First-principles data

[PBEsol on HSE06 geometries] c-Si, tantalum interstitial (Ta_i), charge +1, spin 1, about C3v symmetry, nucleus: Si with 4 Si at 2.33 to 2.46 Å and 1 Ta at 2.44 Å, 2.44 Å from the atom with the most spin (remark: the ground state is unsure; sensitive to the k-mesh; the isotropic part lacks core polarization): isotropic hyperfine constant a(²⁹Si) = 3.40 MHz, ²⁹Si dipolar hyperfine coupling T (A∥ = a_iso + 2T) = 0.40 MHz
[DD-PBE0 on HSE06 geometries] beta-Si3N4 in P63/m, Ti on Si's site next to a vacancy of N, charge -3, spin 1, on the N site with 3 Si at a mean 1.74 Å, about Cs symmetry, nucleus: Si with 4 N at 1.65 to 1.76 Å, 3.31 Å from the atom with the most spin, mean of 2 alike (remark: the ground state is unsure; the isotropic part lacks core polarization): isotropic hyperfine constant a(²⁹Si) = -22.8 MHz, ²⁹Si dipolar hyperfine coupling T (A∥ = a_iso + 2T) = -1.03 MHz
[DD-PBE0 on HSE06 geometries] α-quartz SiO2 in P3_221, silver substituting for silicon (Ag_Si), charge 0, spin 1/2, about C2 symmetry, nucleus: Si with 4 O at 1.61 to 1.65 Å, 1.65 Å from the atom with the most spin, mean of 2 alike (remark: HSE06, which gave the structure, may spread the hole too far; the isotropic part lacks core polarization): isotropic hyperfine constant a(²⁹Si) = 25.8 MHz, ²⁹Si dipolar hyperfine coupling T (A∥ = a_iso + 2T) = -1.66 MHz
[r²SCAN on HSE06 geometries] 4H-SiC in P63mc, Al on Si's site, 4H polytype, charge 0, spin 1/2, on the hexagonal site of Si, about C1 symmetry, nucleus: Si with 4 C at 1.86 to 1.90 Å, 1.86 Å from the atom with the most spin (remark: the cell is far too small for this state; sensitive to the k-mesh; rough, as it's sensitive to the k-mesh; the isotropic part lacks core polarization): isotropic hyperfine constant a(²⁹Si) = 10.1 MHz, ²⁹Si dipolar hyperfine coupling T (A∥ = a_iso + 2T) = -1.11 MHz
[r²SCAN on HSE06 geometries] sapphire (Al2O3), hydrogen–silicon complex (H_i–Si_Al), charge +1, spin 1/2, about C1 symmetry, nucleus: Si with 6 O at 1.76 to 1.88 Å, part of the defect, 3.61 Å from the atom with the most spin (remark: this charge is never the stable one; the isotropic part lacks core polarization): isotropic hyperfine constant a(²⁹Si) = -9.89 MHz, ²⁹Si dipolar hyperfine coupling T (A∥ = a_iso + 2T) = -0.74 MHz
[PBEsol on HSE06 geometries] zinc-blende SiGe in F-43m, vacancy of Si, an ordered alloy, charge -3, spin 1/2, about C2v symmetry, nucleus: Si with 4 Ge at 2.40 to 2.44 Å, 4.47 Å from the atom with the most spin, mean of 4 alike (remark: rough, as it's sensitive to the k-mesh; the isotropic part lacks core polarization): isotropic hyperfine constant a(²⁹Si) = -4.68 MHz, ²⁹Si dipolar hyperfine coupling T (A∥ = a_iso + 2T) = -1.57 MHz